Calculated properties

Calculations on gaseous RuCp(SiH3)(CO) (name: carbonyl(cyclopentadienyl)(silyl)ruthenium) with G0W0@ωB97X-D3(BJ)//ωB97X-D3(BJ) (remark: not checked against measurements) yield a negative of the energy of occupied level 13 relative to vacuum, counted from the highest, degenerate levels grouped of 17.3 eV, a negative of the energy of occupied level 14 relative to vacuum, counted from the highest, degenerate levels grouped of 17.9 eV, a negative of the energy of occupied level 15 relative to vacuum, counted from the highest, degenerate levels grouped of 18.1 eV, a negative of the energy of occupied level 16 relative to vacuum, counted from the highest, degenerate levels grouped of 18.4 eV, a negative of the energy of occupied level 17 relative to vacuum, counted from the highest, degenerate levels grouped of 18.4 eV and a negative of the energy of occupied level 18 relative to vacuum, counted from the highest, degenerate levels grouped of 22.9 eV.
Calculations on AlH(CH3) on the (001) face of Al/Cu-terminated η2-CuAl in the b < c < a setting with RPBE//rev-vdW-DF2 (remark: the same calculation in rev-vdW-DF2 missed its lab check) yield a formation energy relative to Al(s) and CH4(g) of 0.08 eV.